DFT results

Calculations on the beta-bismuth ferrite(001) surface (slab thickness = 5.4 Å) with HSE06 hybrid DFT (remark: not the ground state) yield a largest on-site spin moment of 3.976 μ_B.
Calculations on trigonal Bi2 Ce1 Li3 [P-3m1] with PBEsol+SOC yield a largest on-site spin moment of 0.855 μ_B and a maximum absolute local orbital moment of 0.737 μ_B.
With HLE16, we obtain for the Mg<sub>2</sub>CuAs<sub>2</sub>O<sub>8</sub>(001) surface [P-1, #2] (slab thickness = 18.6 Å) a largest on-site spin moment of 0.511 μ_B.
With HSE06 hybrid DFT, we obtain for NaDySe<sub>2</sub> [R-3m, #166] a largest on-site spin moment of 4.881 μ_B.